Computed values

W7Ni6 in R-3m, (10-11) surface, 8.1 Å film by hybrid DFT (HSE06) (remark: doubtful: it includes the strain energy of another functional's geometry) => specific surface energy 3.2 J m⁻²
(001)-oriented Ti$_8$Zn surface in I4/mmm, #139, 7.8 Å film by BEEF-vdW (remark: doubtful: it includes the strain energy of another functional's geometry) => specific surface energy 1.8 J m⁻²
(11$\bar{2}$0)-oriented Sc$_4$RhInGa$_2$ surface in R$\bar{3}$m, #166, 9.5 Å film by r2SCAN+rVV10+SOC (remark: doubtful: it includes the strain energy of another functional's geometry) => specific surface energy 1.3 J m⁻²
(110)-oriented BeSiSb$_2$ surface in I$\bar{4}$2d, #122, 6.1 Å film by DFT (PBEsol) => specific surface energy 0.8 J m⁻²